Computed values

The neutral point defect V<sub>La</sub> in La<sub>2</sub>Pt<sub>8</sub>P (space group Cm) (33-atom cell, μ<sub>i</sub> = μ<sub>i</sub>(pure element)) was studied in HSE06 hybrid DFT (remark: doubtful: it includes the strain energy of another functional's geometry), where its defect formation enthalpy ΔH<sub>f</sub> equals 5.96 eV.
Within DFT (PBEsol), the (1 0 0) ScRu<sub>2</sub>P<sub>2</sub> surface (space group I4/mmm) (thickness t = 6.0 Å) is found to have an electronic DOS in a window of about ±0.2 eV centered on the Fermi energy of 0.650 states/eV per atom.
Within HSE06 hybrid DFT, Ge substituting for Mn in FrRbMnF5 (space group Pmmm) (1 in 4) is found to have a calculated largest energy gap near the Fermi level of 2.332 eV, a calculated HOMO-LUMO gap of 2.332 eV, a M<sub>tot</sub> per cell of 5 Bohr magnetons and a maximum local spin moment of 4.374 Bohr magnetons.
In substituting for Al in CaAu8Al4 (space group C2/m) (1 in 8) was studied in r2SCAN+D3(BJ)-ATM, where its electronic DOS in a window of about ±0.4 eV centered on the Fermi energy equals 0.302 states/eV per atom.
Within HSE06 hybrid DFT, the (0 0 1) VAlO<sub>3</sub> surface (space group P2<sub>1</sub>/m) (thickness t = 14.0 Å) (remark: not the ground state) is found to have a maximum local spin moment of 1.693 Bohr magnetons.
The (010) surface of NaC (space group Immm) (10.8 Å film) was studied in r2SCAN+D3(BJ), where its γ<sub>surf</sub> equals 0.67 J/m2.
Within r2SCAN+rVV10, TiMoS2Se2 (space group Pm) is found to have an electronic DOS in a window of about ±0.4 eV centered on the Fermi energy of 0.223 states/eV per atom.
Within HSE06+D3(BJ), an isolated sheet of NbTe<sub>2</sub> (space group P6<sub>3</sub>/mmc) (1 monolayer) is found to have an electron work function of 4.74 eV.
Within r2SCAN+SOC, the (010) surface of Hf3P (space group Cmcm) (10.2 Å film) (remark: doubtful: it includes the strain energy of another functional's geometry) is found to have a γ<sub>surf</sub> of 2.04 J/m2.
A sheet of Ag2BrCl3 (space group Pm) (2 layers) was studied in HSE06+D3(BJ), where its calculated band gap equals 0.00 eV.
the (0 1 0) Bi<sub>2</sub>Te<sub>2</sub>Se surface (space group P2<sub>1</sub>/m) (thickness t = 8.7 Å) was studied in DFT (PBEsol), where its γ<sub>surf</sub> equals 0.28 J/m2.
Within DFT (PBEsol), the (100) surface of Hf2IrCo2 (space group P4/mbm) (9.9 Å film) is found to have a net spin moment of 0.19 μB/atom.
the (1 0 0) YPd<sub>2</sub>Sn<sub>2</sub> surface (space group P4/nmm) (thickness t = 4.4 Å) was studied in rev-vdW-DF2, where its electronic DOS in a window of about ±0.2 eV centered on the Fermi energy equals 0.647 states/eV per atom.
Within r2SCAN meta-GGA, the (0 1 0) Sr<sub>2</sub>Ni<sub>2</sub>Sn<sub>2</sub>N surface (space group C2/m) (thickness t = 10.4 Å) is found to have an electron work function of 3.70 eV.
Within vdW-DF2, the point defect Cl<sub>O</sub> in Na<sub>2</sub>Ba<sub>2</sub>UO<sub>2</sub>S<sub>4</sub> (space group P-1) (1 of 6 replaced) (remark: doubtful: it includes the strain energy of another functional's geometry) is found to have a substitutional energy of 2.08 eV.
Within MACE-MPA-0 (machine-learned potential), the neutral point defect V<sub>Ga</sub> (4-fold site) in Ca<sub>2</sub>ZnGa<sub>3</sub>Al<sub>4</sub> (space group P-4m2) (30-atom cell, μ<sub>i</sub> = μ<sub>i</sub>(pure element)) is found to have a defect formation enthalpy ΔH<sub>f</sub> of 0.72 eV.